Calculated properties

wurtzite aluminium nitride in #186, Os on the Al site (OsAl), charge +2, spin 1/2, about Cs symmetry, nucleus: N with 1 Os at 1.94 Å and 3 Al at 1.94 to 1.95 Å, 1.94 Å from the atom with the most spin by r2SCAN on HSE06 geometries (remark: in a test radical the isotropic part was over 25% off the all-electron value) -> a_iso(¹⁴N) 0.43 MHz, axial part b of the ¹⁴N hyperfine interaction (A∥ = a_iso + 2b) 1.65 MHz
wurtzite GaN in P63mc, Mn on Ga's site next to a vacancy of N, charge -1, spin 2, about C1 symmetry, nucleus: N with 4 Ga at 1.92 to 1.96 Å, 3.64 Å from the atom with the most spin by r2SCAN on HSE06 geometries (remark: may be spin-contaminated; in a test radical the isotropic part was over 25% off the all-electron value) -> a_iso(¹⁴N) -3.80 MHz, axial part b of the ¹⁴N hyperfine interaction (A∥ = a_iso + 2b) -0.18 MHz
β-trisilicon tetranitride, Ag on the Si site (AgSi), charge -1, spin 1, about Cs symmetry, nucleus: N with 2 Si at 1.67 to 1.68 Å and 1 Ag at 2.08 Å, 2.08 Å from the atom with the most spin by PBEsol on HSE06 geometries -> a_iso(¹⁴N) 16.7 MHz, axial part b of the ¹⁴N hyperfine interaction (A∥ = a_iso + 2b) 8.22 MHz, integrated spin magnetization in the atom's Voronoi volume 0.329 electrons
c-boron nitride, vacancy-C pair (VB–CB), charge -1, spin 1/2, about Cs symmetry, nucleus: N with 3 B at 1.51 to 1.52 Å, with the most spin by PBEsol on HSE06 geometries -> a_iso(¹⁴N) 34.0 MHz, axial part b of the ¹⁴N hyperfine interaction (A∥ = a_iso + 2b) 24.5 MHz, ¹⁴N NQCC 0.83 MHz, integrated spin magnetization in the atom's Voronoi volume 0.464 electrons